DFT results

Q: What does PBEsol on HSE06 geometries give for the complex formed by substitutional B and substitutional Pt in diamond cubic elemental silicon [Fd-3m] (charge 0, spin 1/2, about C3v symmetry, nucleus: Si with 4 Si at 2.35 to 2.40 Å, 3.64 Å from the atom with the most spin, mean of 3 alike)?
A: The ∫(ρ↑ − ρ↓) dV over the atom's Voronoi cell is 0.036 electrons.

Task: estimate the HSE06 result for the complex formed by substitutional Ti on the Hf site and an O-site vacancy in monoclinic hafnium(IV) oxide [P21/c] (charge +1, spin 1/2, on the O site with 3 Hf at a mean 2.08 Å, about C1 symmetry, nucleus: Hf with 7 O at 2.06 to 2.27 Å, 3.32 Å from the atom with the most spin).
Answer: ∫(ρ↑ − ρ↓) dV over the atom's Voronoi cell 0.003 electrons and d-orbital spin population in the atom's PAW sphere 0.002 electrons

Task: estimate the HSE06 result for substitutional Cr on the Si site in 4H-carborundum (4H polytype, charge +1, spin 1/2, on the hexagonal site of Si, about C1 symmetry, nucleus: Si with 4 C at 1.88 to 1.90 Å, 3.1 Å from the atom with the most spin, mean of 2 alike).
Answer: ∫(ρ↑ − ρ↓) dV over the atom's Voronoi cell 0.010 electrons, PAW-sphere s spin population of the atom 0.003 electrons, spin-up minus spin-down p occupation in the atom's PAW sphere 0.006 electrons and d-orbital spin population in the atom's PAW sphere -0.001 electrons

Task: estimate the HSE06 result for As on Si's site next to interstitial O in alpha-quartz SiO2 [P3221] (charge 0, spin 1/2, about C1 symmetry, nucleus: Si with 4 O at 1.61 to 1.62 Å, 3.02 Å from the atom with the most spin).
Answer: ∫(ρ↑ − ρ↓) dV over the atom's Voronoi cell 0.000 electrons